Ba2Y2Bi2S [No. 139], (100)-oriented surface, 5.2 Å thick film | HSE12s | N(E) within ~0.2 eV of EF 1.226 states/eV per atom